Task: estimate the HSE06 on r2SCAN geometries result for an O atom (bonded to 2 In and 1 Ga; 3.08 Å from the defect) at interstitial H (charge +1; as a hydroxyl; nearest metals Zn at 2.5 Å, In at 2.6 Å, Ga at 3.0 Å, In at 3.0 Å and In at 3.2 Å) in amorphous InGaZnO4 (remark: such values missed their lab check; a learned potential made the glass; includes a lasting rearrangement of the glass).
Answer: nuclear quadrupole coupling constant C_Q of ¹⁷O 4.70 MHz